| Crystal | System | Functional | Remark | Result |
|---|---|---|---|---|
| otherwise H-covered Si(001)-2×1 | reaction SiH2CH3* + H* → SiH2* + CH4(g) (elimination from an adsorbed fragment; the group's CH3 leaves with the other site's H) at the two atoms of one dimer (Ge-SiH2CH3 and Ge-H), 2.36 nm² cell | ωB97M-V//r2SCAN+rVV10 | not checked against measurements | reaction energy including product desorption, at the best site found 1.15 eV |
| surface decomposition of Al(CH3)3Br* to Al(CH3)3* + Br* on the Al termination of Al3Ti(110) | - | r2SCAN+rVV10//rev-vdW-DF2 | this method puts whole depositions too far uphill | energy of reaction with all species adsorbed separately -0.47 eV |
| surface reaction AlH2* + CuI* ⟶ AlH2I* + Cu* on the Al-terminated (001) slab of θ-phase CuAl2 | - | r2SCAN+rVV10//rev-vdW-DF2 | this method puts whole depositions too far uphill; the surface itself rearranges | energy of reaction with all species adsorbed separately 0.13 eV |
| amorphous SiO2 with 4.1 Si-CH3 per nm² | reaction HfCl4 → HfCl3* + Cl* (opening one of the surface's Si-O bonds), 1.45 nm² cell | r2SCAN+rVV10 | not checked against measurements; may include the release of crowding strain; one patch of a glass that a learned potential made; the slab may have a lower form | ΔE_rxn (separated reactants → adsorbed products) -1.33 eV |
| reaction Ni(dmap)2* → Ni(dmap)* + dmap* on Ni(111) | dmap: 1-dimethylamino-2-propoxide | optB88-vdW//rev-vdW-DF2 | this method puts whole depositions too far uphill | energy of reaction with all species adsorbed separately -0.40 eV |
| OH/NH-covered β-Si3N4(0001), with 6.0 OH nm⁻² and 6.0 NH nm⁻² | reaction [C4H12NSi]* + Ru(tmm)(CO)3 → [C4H12NSi]Ru(tmm)(CO)2* + CO (Ru(tmm)(CO)3 = tricarbonyl(trimethylenemethane)ruthenium) at a full inhibitor layer of bis(dimethylamino)dimethylsilane (bound by SiMe2(NMe2)2 + H* → SiC4H12N* + C2H7N; 2.0 per nm²), surface cell area 1.50 nm² | ωB97M-V//r2SCAN+rVV10 | not checked against measurements; the slab has a lower form | ΔE_rxn (separated reactants → adsorbed products) 0.48 eV; overall energy change of reaction from isolated reactants to isolated products 0.62 eV |
| reaction Ru(cyclo[C(CH(CH3)2)CHCHC(CH2)CHCH])* → Ru* + cyclo[C(CH(CH3)2)CHCHC(CH2)CHCH]* on Ru(0001) | - | optB88-vdW//rev-vdW-DF2 | this method puts whole depositions too far uphill | energy of reaction with all species adsorbed separately -0.39 eV |
| bond scission of adsorbed CHCHCHCH(CH)O that gives CHCHCHCH(C)O* and H* on molybdenum (111) | - | RPBE//rev-vdW-DF2 | not checked against measurements | energy of reaction with all species adsorbed separately -0.69 eV |
| OH-containing amorphous SiO2 (OH/Si molar ratio 1/6, cell composition Si36O75H6) | reaction Si-OH + HCl → Si-Cl + H2O of one molecule with one Si-OH bond, one typical bond, r(Si–O) = 1.62 Å, CN(attacked Si) = 4 O, CN(leaving O) = 1 H + 1 Si, θ at O = 122° relative to the bond | rev-vdW-DF2 on r2SCAN+rVV10 geometries | the same calculation in r2SCAN+rVV10 missed its lab check on reaction energies; the glass is a bond-switching model | reaction energy (relative to the gas-phase molecule and pristine glass, by-product in the gas phase, negative if exothermic) 0.34 eV |
| Al(CH3)3* + ScI3* → Al(CH3)3I* + ScI2* step on the (111) surface of Al3Sc with mixed Al/Sc termination | - | r2SCAN+rVV10//rev-vdW-DF2 | this method puts whole depositions too far uphill; an adsorbate has partly split | energy of reaction with all species adsorbed separately 1.06 eV |
| the reaction H2* + F* → HF* + H* on Si-terminated tetragonal WSi2(112) | - | rev-vdW-DF2 | not checked against measurements | energy of reaction with all species adsorbed separately 1.00 eV |
| bond scission of adsorbed H2O2 that gives OOH* and H* on copper (111) | - | optB88-vdW//rev-vdW-DF2 | not checked against measurements | energy of reaction with all species adsorbed separately -0.10 eV |